Computed values

ensemble Monte Carlo (on r²SCAN's valleys corrected by HSE06) run on HgZn2Se3 in Cc finished: transient electron drift velocity averaged over the initial 50 nm at 100 kV/cm = 4.13 10⁷ cm/s, electron drift velocity v_d at E = 100 kV/cm = 0.72 10⁷ cm/s
ensemble Monte Carlo (on r²SCAN's valleys corrected by HSE06) run on CdAlSbTe in R3m finished: transient electron drift velocity averaged over the initial 50 nm at 100 kV/cm = 3.28 10⁷ cm/s, electron drift velocity v_d at E = 100 kV/cm = 0.73 10⁷ cm/s
ensemble Monte Carlo (on r²SCAN's valleys corrected by HSE06) run on CaBi2Se4 in R-3m finished: transient electron drift velocity averaged over the initial 50 nm at 100 kV/cm = 0.83 10⁷ cm/s, electron drift velocity v_d at E = 100 kV/cm = 0.68 10⁷ cm/s
ensemble Monte Carlo (on r²SCAN's valleys corrected by HSE06) run on defect chalcopyrite ZnGa2S4 finished: transient electron drift velocity averaged over the initial 50 nm at 100 kV/cm = 1.73 10⁷ cm/s, electron drift velocity v_d at E = 100 kV/cm = 1.57 10⁷ cm/s
ensemble Monte Carlo (on r²SCAN's valleys corrected by HSE06, with an input set by hand) run on CdAs2 in I4122, bands: hse06, direction: fastest, kelvin: 300, field: 100, length: 50, mass: 0.24 (remark: with an input chosen by hand) finished: transient electron drift velocity averaged over the initial 50 nm at 100 kV/cm = 0.70 10⁷ cm/s, MC-simulated electron mobility μ_n along the applied field = 160 cm²/Vs
ensemble Monte Carlo (on r²SCAN's valleys corrected by HSE06) run on CaCdSe2 in Pmn21 finished: transient electron drift velocity averaged over the initial 50 nm at 100 kV/cm = 1.79 10⁷ cm/s, electron drift velocity v_d at E = 100 kV/cm = 1.23 10⁷ cm/s
ensemble Monte Carlo (on r²SCAN's valleys corrected by HSE06) run on In3AlP4 in P-43m finished: transient electron drift velocity averaged over the initial 50 nm at 100 kV/cm = 3.03 10⁷ cm/s, electron drift velocity v_d at E = 100 kV/cm = 0.95 10⁷ cm/s
ensemble Monte Carlo (on r²SCAN's valleys corrected by HSE06) run on MgZn2P2 in P-3m1 (remark: with couplings borrowed from higher states) finished: transient electron drift velocity averaged over the initial 50 nm at 100 kV/cm = 1.42 10⁷ cm/s, electron drift velocity v_d at E = 100 kV/cm = 1.33 10⁷ cm/s
ensemble Monte Carlo (on r²SCAN's valleys corrected by HSE06) run on chalcopyrite AgAlTe2 finished: transient electron drift velocity averaged over the initial 50 nm at 100 kV/cm = 3.31 10⁷ cm/s, electron drift velocity v_d at E = 100 kV/cm = 0.57 10⁷ cm/s